OFR2 gives CuAsSe (P-3m1) a D(E) averaged from about 0.2 eV below to about 0.2 eV above EF of 0.298 states/eV per atom.